Task: estimate the RPBE on r2SCAN+rVV10 geometries result for an isolated Co atom on unsupported graphene with a carbon divacancy (remark: the same calculation in r2SCAN+rVV10 missed its lab check).
Answer: E_ads at the most favorable site, referenced to the isolated atom, positive for binding 4.45 eV, ETS − E_free atom for penetration through the sheet -4.84 eV, energy at the most stable site relative to an adatom on the pristine sheet -4.31 eV and energy relative to an adatom on the pristine sheet at the transition state for passing through -4.70 eV

Q: What does PBE0-D3(BJ)//ωB97X-D3(BJ) give for the process e⁻ + C2F5COF → CF2CFO⁻ + CF3 (DEA, gas phase) (parent molecule: pentafluoropropionyl fluoride) (remark: not checked against measurements)?
A: The Eth (thermochemical, 0 K) is 1.38 eV.

Task: estimate the LAK ΔSCF on r2SCAN geometries result for a Ga atom (neighbours O at 1.85, 1.86, 1.86 and 1.87 Å; nearest metal Zn at 2.99 Å) in amorphous InGaZnO4 quenched at 3 K/ps (defect-free, quenched sample 8) (remark: not checked against measurements; a learned potential made the glass).
Answer: EB(Ga 2p) − ⟨EB(Ga 2p, defect-free film)⟩ 0.00 eV

Task: estimate the r2SCAN+rVV10 result for W(CO)6 on Ru(0001) with one hcp-hollow O per four surface Ru atoms in a (2×2) arrangement (coverage 0.99 per nm², intact) (remark: at best metastable, as a reacted form is lower in r2SCAN+rVV10).
Answer: shortest W(adsorbate)-Ru(surface) bond length 2.82 angstrom, shortest C(adsorbate)-Ru(surface) bond length 2.17 angstrom, shortest O(adsorbate)-Ru(surface) bond length 2.11 angstrom, largest change in C–O bond distance upon adsorption 0.098 angstrom and largest change in W–C bond distance upon adsorption 0.043 angstrom

Task: estimate the LDA result for Ti-doped polar orthorhombic Hf0.5Zr0.5O2 (Pca2₁) with Ti on 25% of cation sites (stress-free, one quasi-random Hf12Zr12Ti8O64 cell, single domain, axis 1 the long one and 3 along the polarization as counted from fluorite) (remark: not checked against measurements).
Answer: e33 -1.88 C/m², e31 -2.63 C/m², e32 -2.19 C/m², e15 -0.55 C/m² and e24 0.98 C/m²

Task: estimate the HISS result for oxygen vacancy in amorphous In–Ga–Zn–O (In:Ga:Zn = 3:2:1) (174-atom sample no. 4, Fermi level at the conduction band minimum, against ½O2) (remark: a learned potential made the glass; not checked against measurements).
Answer: formation energy of the energetically most favourable site, charge +2 2.50 eV and formation energy of the energetically most favourable site, charge 0 2.92 eV

Q: What does scalar-relativistic ωB97M-V give for an isolated neutral Ge–Nb atom pair (lowest electronic state found, relative to the separate atoms) (remark: not checked against measurements)?
A: The pair interaction energy at an interatomic distance of 1.3 Å is 40.46 eV, the pair interaction energy at an interatomic distance of 1.4 Å is 25.65 eV, the pair interaction energy at an interatomic distance of 1.5 Å is 15.91 eV, the pair interaction energy at an interatomic distance of 1.6 Å is 9.478 eV, the pair interaction energy at an interatomic distance of 1.8 Å is 2.099 eV and the pair interaction energy at an interatomic distance of 2 Å is -0.904 eV.

Task: estimate the B2GP-PLYP-D3(BJ)//ωB97X-D3(BJ) result for gaseous SnCl3(NEt2) (name: trichloro(diethylamido)tin) (remark: not checked against measurements).
Answer: IP_vert 8.81 eV, vertical electron affinity 0.52 eV, adiabatic electron affinity (AEA) 1.89 eV and vertical electron detachment energy of the anion 3.13 eV